bond cleavage in isolated SnH(OH)2⁻ giving SnH(OH) + OH⁻ by ωB97M-V//ωB97X-D3(BJ) (remark: not checked against measurements) -> 0 K dissociation energy 3.04 eV
bare copper(111), reaction HfCl4 → HfCl3* + Cl* at a full inhibitor layer of methanesulfonic acid (bound by MeSO3H → CH3SO3* + ½ H2; 5.4 per nm²), supercell area of 1.48 nm² by optB88-vdW//r2SCAN+rVV10 (remark: not checked against measurements; the inhibitors move aside, over an unknown barrier; the reference layer relaxed to a lower form) -> reaction energy from the separated reactants to the adsorbed products -2.06 eV